DFT results

Task: estimate the r²SCAN result for the complex formed by a Si dopant on an Y site and a F dopant on an O site in bixbyite Y$_2$O$_3$ (charge -1, C1 symmetry, local vibrational mode: the 2nd highest of 2, mainly a stretch of O-Si) (remark: its lab check passed, but had no case like this).
Answer: ²⁸Si→³⁰Si isotope shift of the harmonic frequency for the defect's Si atom -6.2 cm^-1 and harmonic wavenumber shift Δν for ¹⁸O-for-¹⁶O substitution at one oxygen atom 1.72 Å from the defect's silicon -25.4 cm^-1

Q: What does r²SCAN give for the complex formed by a B dopant on a Ga site and an As dopant on a N site in wurtzite GaN (charge +4, C1 symmetry, local vibrational mode: the highest of 5 found about its light atoms, an asymmetric N-B-N stretch) (remark: further local modes may be missing)?
A: The harmonic vibrational frequency shift on substituting ¹⁰B for the defect's ¹¹B is 37.3 cm^-1 and the harmonic ¹⁴N → ¹⁵N isotope shift for an N atom 1.44 Å from the defect B atom is -9.9 cm^-1.